ωB97M-V//r2SCAN+rVV10 gives CoCp(CO)2 adsorbed on β-Si3N4(0001) with 6.0 NH2 and 6.0 NH per nm² (coverage 0.67 per nm², intact) (remark: not checked against measurements) an E$_{ads}$ (negative for stable adsorption) of -0.57 eV. RPBE-D3//r2SCAN+rVV10 predicts that InMe3 adsorbed on hydroxylated rutile SnO2(110), with 4.7 terminal OH and 4.7 bridging OH per nm² (coverage 0.78 per nm², intact) (remark: not checked against measurements; depends on the slab's thickness; at best metastable, as a reacted form is lower in r2SCAN+rVV10) has an E$_{ads}$ (negative for stable adsorption) of -0.65 eV. ωB97M-V//r2SCAN+rVV10 gives hexafluoroacetylacetone (enol) adsorbed on hydroxylated anatase TiO2(001), with 4.7 terminal OH per nm² (coverage 0.78 per nm², intact) (remark: not checked against measurements; the real surface's reconstruction is left out) an E$_{ads}$ (negative for stable adsorption) of -0.92 eV. rev-vdW-DF2 gives SiF$_4$ adspecies on the Si termination of NbSi$_2$(10$\bar{1}$2) (remark: this method missed its lab check) an adsorption energy (negative values indicate binding) of -0.22 eV and a ΔE$_{form}$ with HF, SiH$_4$ and H$_2$ gases as the energy reference of -5.38 eV. RPBE-D3//r2SCAN+rVV10 gives Si(nPr)Cl3 adsorbed on dried amorphous SiO2, with strained, exposed Si and 1.4 free OH per nm² (coverage 0.69 per nm², intact) (remark: the same calculation in r2SCAN+rVV10 missed its lab check; one small patch, and a learned potential made the glass; the surface is metastable, as it has a lower form; at best metastable, as a reacted form is lower in r2SCAN+rVV10) an E$_{ads}$ (negative for stable adsorption) of -0.74 eV. optB88-vdW//rev-vdW-DF2 gives H2O adsorbed on Co(0001) (remark: the same calculation in rev-vdW-DF2 missed its lab check) an adsorption energy (negative values indicate binding) of -0.45 eV. rev-vdW-DF2//r2SCAN+rVV10 predicts that AlMe3 adsorbed on hydroxylated bixbyite In2O3(111), with 3.4 bridging OH per nm² (coverage 0.56 per nm², intact) (remark: not checked against measurements; counts from the monomer, though the vapour can be largely dimers; at best metastable, as a reacted form is lower in r2SCAN+rVV10) has an E$_{ads}$ (negative for stable adsorption) of -1.73 eV. ωB97M-V//r2SCAN+rVV10 predicts that SiMe4 adsorbed on fluorinated α-Al2O3(0001), with 15.3 bridging F per nm² (coverage 0.73 per nm², intact) (remark: not checked against measurements) has an E$_{ads}$ (negative for stable adsorption) of -0.31 eV. rev-vdW-DF2 predicts that atomic O adsorbed on bare θ-TaN(0001), ending in Ta (coverage 1.12 per nm²) (remark: the same calculation in r2SCAN+rVV10 missed its lab check; the surface is metastable, as it has a lower form) has an E$_{ads}$ (negative for stable adsorption) of -8.63 eV and a ΔE$_{ads}$ relative to ½ O$_2$(g) of -5.55 eV. r2SCAN+rVV10//rev-vdW-DF2 gives C$_2$H$_4$ adspecies on the Si termination of Mo$_3$Si(110) (remark: the same calculation in rev-vdW-DF2 missed its lab check) an adsorption energy (negative values indicate binding) of -0.88 eV and a formation energy w.r.t. CH$_4$(g) + H$_2$(g) of 1.74 eV. r2SCAN+rVV10 predicts that the CO$_2$/NiSi(010) adsorption system, bare substrate, Pnma axes with b < a and b < c (coverage 0.89 per nm², intact) (remark: not checked against measurements; the thin slab distorts; the surface is metastable, as it has a lower form) has an E$_{ads}$ (negative for stable adsorption) of -1.32 eV. r2SCAN+rVV10//rev-vdW-DF2 predicts that CH$_3$OH on Ni-terminated delta-Ni$_2$Si(100) (axes b < a < c) (remark: the same calculation in rev-vdW-DF2 missed its lab check) has an adsorption energy (negative values indicate binding) of -1.00 eV and a ΔE$_{form}$ with CH$_4$, H$_2$O and H$_2$ gases as the energy reference of 0.28 eV.